Simulation summary

r2SCAN gives NbNi2 (space group Fd-3m) a formation energy from the elements of -0.16 eV atom⁻¹.

SevenNet-l3i5 (machine-learned potential) predicts that Co4Ni4N (space group Pmm2) (2 + 2 superlattice) has a formation energy from the elements of 0.00 eV atom⁻¹.

PBEsol predicts that wolframite-type MnMoO4 (space group P2/c, #13) (remark: not the ground state) has a formation energy from the elements of -1.91 eV atom⁻¹. Measurements on MnMoO4 (C2/m) find a formation enthalpy of -284.8 kcal/mol (298 K, solution calorimetry).

PET-OMat-S (machine-learned potential) predicts that Nb2RuPt3 (space group R-3m, #166) has a formation energy from the elements of -0.24 eV atom⁻¹.

HSE06 predicts that WFePt2 (space group P4/mmm, #123) (remark: doubtful: it includes the strain energy of another functional's geometry) has a formation energy from the elements of -0.39 eV atom⁻¹.

PBEsol+D3(BJ) gives Ca2PN3 (space group Cmc21, #36) (remark: doubtful: it includes the strain energy of another functional's geometry) a formation energy from the elements of -1.24 eV atom⁻¹.

PBEsol predicts that Sc2Ti2GaGe (space group P4/nmm) (2 + 2 superlattice) has a formation energy from the elements of -0.61 eV atom⁻¹.

BEEF-vdW gives Ta3Ag (space group P4/mmm, #123) a formation energy from the elements of 0.25 eV atom⁻¹.

PBEsol predicts that DyH3 (space group P63/mmc, #194) has a formation energy from the elements of -0.62 eV atom⁻¹.

r2SCAN gives Nb2NiRu (space group Pmma) (2 + 2 superlattice) a formation energy from the elements of -0.17 eV atom⁻¹.

vdW-DF2 predicts that Ca2Al2Ga2SnGe (space group Cmm2, #35) (2 + 2 superlattice) has a formation energy from the elements of -0.25 eV atom⁻¹.

PBEsol predicts that Yb2Eu2Bi2O (space group I4/mmm, #139) (1 + 1 superlattice) has a formation energy from the elements of -1.71 eV atom⁻¹.

RPA@r²SCAN gives CdSiN2 (space group I-42d) a formation energy from the elements of -0.66 eV atom⁻¹.

LDA predicts that Os8AlGa (space group P4/m, #83) (1 + 1 superlattice) (remark: doubtful: it includes the strain energy of another functional's geometry) has a formation energy from the elements of 0.18 eV atom⁻¹.

r2SCAN gives Ba2CrWNi2As4 (space group C222, #21) (2 + 2 superlattice) (remark: doubtful: it includes the strain energy of another functional's geometry) a formation energy from the elements of -0.67 eV atom⁻¹.

r2SCAN predicts that LiPd2 (space group Fd-3m, #227) has a formation energy from the elements of -0.23 eV atom⁻¹.